Task: estimate the r2SCAN+rVV10 result for LiSn4Te5 in C2/m, #12.
Answer: bulk modulus 42 GPa

Task: estimate the DFT (r2SCAN) result for Bi8CuAl7(BO3)16 in P1.
Answer: bulk modulus 28 GPa

Task: estimate the DFT (r2SCAN) result for TaMnCo4 in F-43m.
Answer: density 10.62 g/cm³, energy above competing phases 39 meV/atom, cohesive energy 5.14 eV/atom and states at Fermi level 0.85 per eV per atom

Task: estimate the DFT (r2SCAN) result for the (11-26) surface of ErNb2Fe9 in R-3m.
Answer: surface energy 2.35 J/m²

Task: estimate the SCAN result for wurtsalt ZnZrN2.
Answer: magnetic moment 0.00 μB per atom

Q: What does DFT (r2SCAN) give for Pd2PtCd in Cmmm?
A: The density is 13.63 g/cm³, the energy above competing phases is 6 meV/atom, the cohesive energy is 4.02 eV/atom and the states at Fermi level is 0.60 per eV per atom.

Q: What does r2SCAN, from the Fermi surface give for Pr3Ni6Si2 in Im-3m?
A: The mean plasma frequency is 1.34 eV.

Q: What does r2SCAN+rVV10 give for LaGe3 in R-3m, #166?
A: The shear modulus is 36 GPa and the Young's modulus is 93 GPa.